InGeCrF6 [No. 143], +1.5% uniaxial strain along [11-20] by rVV10 -> magnetic moment per atom 0.33 μ_B/atom
HfZr3In2 [No. 164] by PBEsol -> volume 21.5 Å³/atom